First-principles data

We ran r2SCAN+D4 on SiBr4 [I-43m, cubic] and found that its strong optical absorption onset E_onset at 10 μm⁻¹ is 5.387 eV, its reflectance R at λ = 589 nm is 7.619 %, its index of refraction at 589 nm is 1.762, its 589 nm extinction coefficient is 0.000, its index of refraction at 193 nm is 2.224 and its 193 nm extinction coefficient is 0.584.
When Be2Si2SbAs3 [C2, monoclinic] is calculated with DD-r2SCANH, the strong optical absorption onset E_onset at 10 μm⁻¹ is 2.839 eV, the reflectance R at λ = 589 nm is 31.79 %, the index of refraction at 589 nm is 3.585, the 589 nm extinction coefficient is 0.021, the index of refraction at 193 nm is 1.746 and the 193 nm extinction coefficient is 2.962.
When CaNbVO6 [Cm, monoclinic] is calculated with r2SCAN+rVV10, the strong optical absorption onset E_onset at 10 μm⁻¹ is 3.073 eV, the reflectance R at λ = 589 nm is 17.12 %, the index of refraction at 589 nm is 2.412, the 589 nm extinction coefficient is 0.000, the index of refraction at 193 nm is 2.031 and the 193 nm extinction coefficient is 1.254.
When CuC2N3 [Cmcm, orthorhombic] (shear strain of +1.2% between the [001] and [100] directions) is calculated with HSE06+D3(BJ), the strong optical absorption onset E_onset at 10 μm⁻¹ is 3.871 eV, the reflectance R at λ = 589 nm is 13.18 %, the index of refraction at 589 nm is 2.140, the 589 nm extinction coefficient is 0.000, the index of refraction at 193 nm is 2.179 and the 193 nm extinction coefficient is 1.330.
We ran DFT-r2SCAN on Cs4Sr2Cl4IBr3 [Amm2, orthorhombic] and found that its strong optical absorption onset E_onset at 10 μm⁻¹ is 5.850 eV and its index of refraction at 193 nm is 2.166.
When SiH4 [C2/c, monoclinic] (at a pressure of 6 GPa) is calculated with r2SCAN0, the strong optical absorption onset E_onset at 10 μm⁻¹ is 8.254 eV, the reflectance R at λ = 589 nm is 7.925 %, the index of refraction at 589 nm is 1.784, the 589 nm extinction coefficient is 0.000, the index of refraction at 193 nm is 2.089 and the 193 nm extinction coefficient is 0.000.
We ran DFT-r2SCAN on SbAlO3 [Cm, monoclinic] and found that its strong optical absorption onset E_onset at 10 μm⁻¹ is 4.053 eV, its reflectance R at λ = 589 nm is 14.62 %, its index of refraction at 589 nm is 2.238, its 589 nm extinction coefficient is 0.000, its index of refraction at 193 nm is 2.334 and its 193 nm extinction coefficient is 1.132.
When CaSF6 [C2/m, monoclinic] is calculated with DFT-r2SCAN, the strong optical absorption onset E_onset at 10 μm⁻¹ is 4.414 eV, the reflectance R at λ = 589 nm is 7.035 %, the index of refraction at 589 nm is 1.722, the 589 nm extinction coefficient is 0.000, the index of refraction at 193 nm is 1.455 and the 193 nm extinction coefficient is 0.000.